tetragonal As5 Ca8 Se1 (space group I4̄), neutral interstitial arsenic, 28 atoms per supercell
functional: BLYP
DOS within ~0.4 eV of E_F: 0.248 states/eV per atom

ZrNb2N3 (space group R32)
functional: vdW-DF-cx
DOS within ~0.4 eV of E_F: 0.343 states/eV per atom

Co3CuAl4 (space group P4/mmm), neutral Al vacancy (13-fold site), 32-atom cell
functional: WC
DOS within ~0.4 eV of E_F: 0.447 states/eV per atom

monoclinic Ge1 Te2 Y3 (space group C2/m)
functional: DFT (LDA)
DOS within ~0.4 eV of E_F: 0.335 states/eV per atom

hexagonal Ag1 Cu1 O2 (space group P6₃/mmc)
functional: DFT-HSE06
DOS within ~0.4 eV of E_F: 0.017 states/eV per atom
maximum site-projected spin moment: 1.063 Bohr magnetons

In6BiSb2Se3 (space group C2/m)
functional: DFT-r2SCAN
DOS within ~0.4 eV of E_F: 0.311 states/eV per atom
G_H: 29.00 GPa
VRH-averaged elastic modulus E: 74.21 GPa
frequency of the highest optical mode at Γ in the computed cell: 162.2 cm-1
ν_H: 0.280
isotropic aggregate V_P: 3.662 km s⁻¹

trigonal P2 Sb2 Ti3 Zr1 (space group P3m1), neutral titanium on the antimony site (next to 6 Ti), 32 atoms per supercell
functional: DFT-PBEsol
DOS within ~0.4 eV of E_F: 0.587 states/eV per atom

trigonal Au3 Ga6 Sr2 (space group P31m), neutral missing gallium atom (4-fold site), 33 atoms per supercell
functional: HSE12s
DOS within ~0.4 eV of E_F: 0.375 states/eV per atom

tetragonal Co1 La2 N1 Ni1 (space group P4/mmm), neutral missing nitrogen atom, 30 atoms per supercell
functional: DFT-r2SCAN
DOS within ~0.4 eV of E_F: 0.652 states/eV per atom

rhombohedral Co1 Hf1 Ni1 Si3 (space group R3m), nickel-site aluminum, 1 of 4 replaced
functional: DFT-r2SCAN
DOS within ~0.4 eV of E_F: 0.383 states/eV per atom

trigonal Mo1 Ta2 Ti6 (space group P3̄), neutral titanium on the tantalum site, 27 atoms per supercell
functional: DFT (LDA)
DOS within ~0.4 eV of E_F: 1.216 states/eV per atom

monoclinic Ge3 Si5 Ta2 Ti6 (space group Pm)
functional: DFT-r2SCAN
DOS within ~0.4 eV of E_F: 0.540 states/eV per atom